Calculated properties

bare WO<sub>3</sub>(001) slab of the monoclinic polymorph, reaction N2H4 → NHNH2* + H* (dissociative adsorption), A = 1.08 nm² per surface cell / r²SCAN+rVV10 (remark: charge probably enters the slab's conduction band, so it's sensitive to the k-mesh and method) / d_H-O (new bond, final state): 0.99 Å / d_N-W (new bond, final state): 2.41 Å